Calculated properties

V_O defect in the interface region of HfO$_{2}$ on Ge(001), 1.2 Å into the amorphous HfO2 from interface 1, the upper (001) face of Ge against HfO2, at a site bonded to 1 Ge + 1 Hf
functional: hybrid DFT (HSE06)
remark: one site in one model; one charge is only metastable; includes a wider rearrangement of the stack; the defect moves or rebonds away from this site; not converged with the cell's size; a lower structure may be missing; this method missed its lab check; includes rebonding
charge transition level above the Ge VBM for +1 → +2, at the fixed geometry of the initial charge state: 0.31 eV
ΔQ between the relaxed geometries of charge states +2 and +1: 30.8 amu^½ Å

BP (F-43m) at a substitutional Sn doping level of 6.7×10²⁰ cm⁻³ (B-site dopant fraction x = 1.56%), non-SOC calculation, ordered array of neutral impurities, host at its undoped r2SCAN lattice constants
functional: DFT (r2SCAN)
remark: not checked against measurements
free-electron-to-donor ratio n/N$_{D}$: 1

quartz (SiO$_{2}$) (P3$_{2}$21), defect pair of an aluminum substitutional on silicon and an arsenic substitutional on silicon, net spin moment: 0 μB for charge 0, 1 μB for charge -1
functional: HSE06 + one-dimensional multiphonon theory
remark: one charge is never the lowest (negative U); other routes probably dominate; such values missed their lab check badly, and real capture can be far faster
direct multiphonon hole capture cross-section at 300 K, charge state -1: 2.6e-24 cm²
direct multiphonon hole capture cross-section at 450 K, charge state -1: 2.1e-23 cm²
nonradiative hole capture coefficient at 300 K, direct multiphonon emission, for a centre initially in charge state -1: 1.5e-17 cm³/s
apparent activation energy E$_{σ}$ for hole capture at charge -1, from the cross-section near 300 K: 0.10 eV

reaction of NiCl$_{2}$ with HI to form NiClI and HCl in the gas phase
functional: ωB97M-V//ωB97X-D3(BJ)
remark: this method missed its lab check on transition metals' reaction enthalpies
enthalpy of reaction at 298 K: -15.5 kJ/mol
ΔG$_{rxn}$ (100 °C, 1 bar): -16.7 kJ/mol
ΔG$_{rxn}$ (200 °C, 1 bar): -16.9 kJ/mol
ΔG$_{rxn}$ (300 °C, 1 bar): -17.1 kJ/mol
ΔG$_{rxn}$ (400 °C, 1 bar): -17.3 kJ/mol

amorphous oxide of In and Ga in the atomic ratio 1:5, O atom (neighbours Ga at 1.84 Å (which has 4 O), Ga at 1.84 Å (4 O), In at 2.26 Å (6 O)), pristine, quenched model 3
functional: DFT (r2SCAN)
remark: not checked against measurements; a learned potential made the glass
O 1s XPS binding energy shift (initial-state approximation) referenced to the mean of all O sites in the defect-free film: -0.06 eV

defect-free freestanding 1H-WSe$_{2}$ monolayer with one B atom on it, at its landing site
functional: RPBE-D3(0) on r2SCAN+rVV10 geometries
remark: bonds of the sheet break open
M$_{tot}$ (spin): 1 Bohr magnetons

amorphous oxide of In and Ga in the atomic ratio 1:2, O atom (bonded to 3 Ga at 1.87 to 1.93 Å), pristine, quenched model 3
functional: LAK on r2SCAN geometries
remark: such values missed their lab check; a learned potential made the glass
¹⁷O quadrupole coupling C_Q (eQV_zz/h): 5.26 MHz

insertion reaction YCl$_{3}$ + SiCl$_{2}$ → Y(SiCl$_{3}$)Cl$_{2}$ in the gas phase
functional: PBE0-D3(BJ)//ωB97X-D3(BJ)
remark: the same calculation in ωB97M-V missed its lab check on transition metals' reaction enthalpies; a species has a lower isomer; the bond is only partly broken in the product
enthalpy of reaction at 298 K: -96.4 kJ/mol

Pca2₁ HfO$_{2}$ with 12.5% Ce on the cation sites, (001)-oriented film, ε = -2% (biaxial), one Hf$_{28}$Ce$_{4}$O$_{64}$ special quasirandom structure, monodomain, x1 along the long cell axis, x3 along P referenced to fluorite
functional: r2SCAN+rVV10
remark: not checked against measurements
piezoelectric stress coefficient e$_{33}$: -0.93 C/m²
piezoelectric stress coefficient e$_{31}$: -0.75 C/m²
piezoelectric stress coefficient e$_{32}$: -1.36 C/m²
piezoelectric stress coefficient e$_{15}$: 0.04 C/m²
piezoelectric stress coefficient e$_{24}$: 0.77 C/m²

perovskite SrZrO3 with 1 Sc for Zr and 1 Nb for Zr in 8 formula units, lowest arrangement found, stress-free, space group P-1
functional: r2SCAN+rVV10
remark: not checked against measurements
⟨Sr–X⟩ bond length: 2.678 angstrom
min. Sr bond length: 2.496 angstrom
ECN of Sr: 8
maximum displacement of strontium atoms from their ideal sites: 0.21 angstrom
⟨Zr–X⟩ bond length: 2.093 angstrom
min. Zr bond length: 2.069 angstrom

the aqueous oxidation of the Si-H bond of Si(SiH3)2F-H (a cluster model of silicon) by ClO⁻, 3 further explicit waters, etchant at 1 mol/L, multistep oxidation
functional: PBE0-D3(BJ)/SMD//B3LYP-D4
remark: this method missed its lab check; the change with temperature is unreliable; only the oxidant's O transfer was searched, and its Cl transfer may be much faster
per-bond log10 TST rate (rate in s⁻¹) for 1 M etchant at T = 80 °C: 5.3

aqueous Si–N bond breaking in Si(NHSiH$_{3}$)$_{2}$(OH)–NHSiH$_{3}$ (model cluster for silicon nitride) by HOAc, 3 added explicit waters, c(etchant) = 1 mol/L, along the associative path
functional: PBE0-D3(BJ)/SMD//B3LYP-D4
remark: this method missed its lab check; ωB97M-V's Si-N barriers are far below those from measured etch rates
Gibbs energy of activation at 25 °C taken as the largest increase from the reactants or any preceding minimum: 56.3 kJ/mol
per-bond log10 TST rate (rate in s⁻¹) for 1 M etchant at T = 25 °C: 2.9

diamond (C), substitutional chromium, net spin moment: 2 μB for charge 0, 1 μB for charge -1
functional: DD-r2SCAN
remark: such values missed their lab check
E$_{rel}$ (q = 0, from the q = -1 geometry): 0.03 eV
S (q = 0, from the q = -1 geometry): 0.34
effective phonon frequency ħΩ for charge state 0 in the 0/-1 configuration coordinate diagram: 89 meV
E$_{rel}$ (q = -1, from the q = 0 geometry): 0.03 eV
S (q = -1, from the q = 0 geometry): 0.34
effective phonon frequency ħΩ for charge state -1 in the 0/-1 configuration coordinate diagram: 89 meV

clean GaAs(110), reaction PH3(g) → PH2* + H* (dissociative adsorption; PH2 goes to the Ga atom and H to the Sb atom) at two bonded surface atoms (bare Ga and bare Sb), 1.35 nm² cell
functional: HSE06-D3(BJ)//r2SCAN+rVV10
remark: not checked against measurements
E$_{ads}$ before reaction (negative = bound): -0.95 eV
energy of reaction, from isolated reactants to product: -0.03 eV

tetragonal SrTiO$_{3}$ (I4/mcm), mercury substitutional on titanium, net spin moment: 0 μB for charge 0, 1 μB for charge -1, metastable defect configuration for charge 0
functional: hybrid DFT (HSE06)
remark: one charge is never the lowest (negative U); depends on the cell's size; may include a distortion of the host itself
E(0/-) - E$_{VBM}$: 1.00 eV
E$_{CBM}$ - E(0/-): 2.35 eV

ZrAl$_{3}$ (I4/mmm), D0₂₃ type, tensile loading in the [100] direction under uniaxial stress
functional: DFT (r2SCAN)
remark: past the first instability in r2SCAN
minimum acoustic wave modulus ρv_min² (12.5% strain in tension): -0.1 GPa
minimum acoustic wave modulus ρv_min² (15% strain in tension): -30.3 GPa
minimum acoustic wave modulus ρv_min² (17.5% strain in tension): -26.0 GPa

MoSi$_{2}$ (I4/mmm), lanthanum substitutional on silicon, rich limits from the elemental reference phases or the onset of spontaneous vacancy formation, neglecting secondary compound phases
functional: DFT (r2SCAN)
remark: not checked against measurements; may not be converged with the cell's size
solution energy of La under Mo-rich conditions, relative to bulk La: 4.18 eV
solution energy of La under Si-rich conditions, relative to bulk La: 4.89 eV

the reaction Ru(dmbd)(CO)3* → Ru(CO)3* + dmbd* on Ru(0001) precovered with 7.5 CO per nm², 1.59 nm² cell, dmbd: 2,3-dimethylbutadiene
functional: harmonic transition-state theory on optB88-vdW//rev-vdW-DF2
remark: the same calculation in rev-vdW-DF2 missed its lab check on clean surfaces' barriers; DFT didn't follow the whole path; an earlier saddle may be higher; may be too fast, as any rise to the separated fragments isn't counted
log10 of the forward rate coefficient in s⁻¹ at 200 °C: -13.1
log10 of the forward rate coefficient in s⁻¹ at 300 °C: -8.7
log10 of the forward rate coefficient in s⁻¹ at 400 °C: -5.7
log10(s$_{r}$) at 300 °C, with s$_{r}$ the reactive sticking coefficient without blocking by the layer: -3.0

α-Al$_{2}$O$_{3}$ (R$\bar{3}$c), defect pair of a calcium substitutional on aluminum and a hafnium substitutional on aluminum, most stable configuration of each charge state
functional: hybrid DFT (HSE06)
remark: not checked against measurements
E(+/0) - E$_{VBM}$: 0.70 eV
rate of change with pressure of E$_{T}$ − E$_{V}$ for the (+1/0) level: -4 meV/GPa
d[E$_{C}$ − ε(+1/0)]/dP: 55 meV/GPa

the gas-phase protolysis SiHCl3 + CH3C(O)OH → SiHCl2OC(CH3)(O) + HCl
functional: ωB97M-V on a saddle from the learned potential OrbMol-v2
remark: not checked against measurements; DFT didn't confirm this saddle
E$_{el}$(TS) − ΣE_el(isolated reactants) for the singlet path: 39.6 kJ/mol

gaseous SnMeBr2, name: dibromo(methyl)tin
functional: binary-encounter-Bethe (BEB) theory on G0W0 levels//ωB97X-D3(BJ)
remark: not checked against measurements
electron-impact ionization rate constant (Maxwellian EEDF, T$_{e}$ = 2 eV): 6.6e-16 m³/s
electron-impact ionization rate constant (Maxwellian EEDF, T$_{e}$ = 3 eV): 5e-15 m³/s
electron-impact ionization rate constant (Maxwellian EEDF, T$_{e}$ = 5 eV): 3e-14 m³/s
electron-impact ionization rate constant (Maxwellian EEDF, T$_{e}$ = 10 eV): 1.4e-13 m³/s

gaseous V(NCO)4⁻, triplet, anion of: tetrakis(isocyanato)vanadium
functional: ωB97X-D3(BJ)
centre-to-ligand V–N distance: 1.930 angstrom
minimum bond angle θ(N–V–N): 109 deg
maximum N-V-N angle: 110 deg

a-SiC:H with 42 at.% H (modeled as Si$_{40}$C$_{44}$H$_{60}$), reaction Si-H + HBr → Si-Br + H2 of one molecule with one Si-H bond, for a 1.48 Å Si–H bond picked as representative, Si environment 1 H + 1 C + 2 Si, leaving H attached to 1 Si
functional: PBE0-D3(BJ) on r2SCAN+rVV10 geometries
remark: the glass is a bond-switching model
calculated E$_{g}$(Γ) before the molecule arrives: 4.57 eV
calculated Γ-point band gap of the product supercell: 4.30 eV

inward diffusion of P at the Si-terminated TaSi2(10-12) surface, 1.0 P atoms/nm², from its most stable site up to 2.15 Å deep to that 2.15 to 4.3 Å deep
functional: BEEF-vdW on rescaled rev-vdW-DF2 geometries
remark: not checked against measurements; a host atom moved far off its site; metastable, as a structure with a displaced host atom lies over 1 eV lower; a lower route may have been missed; the saddle leads to a state with a displaced host atom; not the effective barrier, as the route passes a lower minimum that would trap the atom
E$_{TS}$ − E$_{IS}$ without zero-point energy: 1.25 eV